Computed values

Formula & Space group & Theory & Result \\
\hline
orthorhombic NbTaAg2O6 & P21212 & DFT-r2SCAN & mean atomic volume 12.2 Å³/atom \\
tetragonal Ga2Zn & I4/mmm & DFT-r2SCAN & average volume of zinc atoms by Bader partitioning 15.0 Å^3; average volume of gallium atoms by Bader partitioning 17.3 Å^3 \\
hexagonal Ga2CoHf6 & P-62m & DFT-r2SCAN & magnetization M 0.04 μB/atom \\
monoclinic AlBiO3 & C2/c & DFT-r2SCAN & ΔE(VB1–VB2) 0.03 eV \\
CrTa2O6 & P-1 & r2SCAN+U shifted to the HSE06 gap & static index of refraction (electronic only) 2.77; ion-clamped dielectric constant 7.65; refractive index at a wavelength of 589 nm 1.77; birefringence in the long-wavelength limit 0.414; Δn(589 nm) 1.580; lowest photon energy with direct absorption coefficient α_dir ≥ 1 μm⁻¹ 1.28 eV \\
tetragonal Pd5Hf4Ca & P4/mmm & DFT-r2SCAN & average volume of calcium atoms by Bader partitioning 14.5 Å^3; average volume of hafnium atoms by Bader partitioning 14.1 Å^3; average volume of palladium atoms by Bader partitioning 23.9 Å^3 \\
orthorhombic ZnSrBaAs2 & Cmc21 & r2SCAN+rVV10 & stiffness matrix element C11 98.2 GPa; stiffness matrix element C12 32.9 GPa; stiffness matrix element C13 28.1 GPa; stiffness matrix element C22 78.1 GPa; stiffness matrix element C23 33.8 GPa; stiffness matrix element C33 53.9 GPa \\
tetragonal CoZrLa & P4/nmm & DFT-r2SCAN & Drude plasma energy ħΩ_p 4.56 eV; Fermi-surface rms average of vF 4.41 ×10⁵ m/s; figure of merit ρ0λ 10.9 ×10⁻¹⁶ Ω m²; lowest plasma frequency ωp 4.23 eV; maximum plasma energy ħω_p 5.14 eV; product of resistivity and electron mean free path along the most favourable axis 8.91 ×10⁻¹⁶ Ω m² \\
cubic Rh4BaAs12 & Im-3 & DFT-r2SCAN & L* 75; color coordinate a* -4; CIELAB b* -3; metric chroma C*ab 5 \\
tetragonal In4Ag4Ba & P42/nmc & DFT-r2SCAN & In 5p orbital occupancy per atom 2.4; occupied In 5p band center relative to the Fermi level -2.72 eV \\
orthorhombic Al4Ga4La3 & Immm & DFT-r2SCAN & g(EF) 0.31 per eV per atom \\
monoclinic C6H24F6N2O2Sn & C2/m & r2SCAN+rVV10 shifted to the HSE06 gap & lowest photon energy with direct absorption coefficient α_dir ≥ 1 μm⁻¹ 7.53 eV; theoretical offset of the absorption onset above the band gap 0.35 eV; lowest photon energy with direct absorption coefficient α_dir ≥ 10 μm⁻¹ 8.58 eV; direct absorption coefficient at 589 nm 0.00 per μm; theoretical maximum power conversion efficiency of a 0.5 μm thick solar cell from direct absorption 0.0 % \\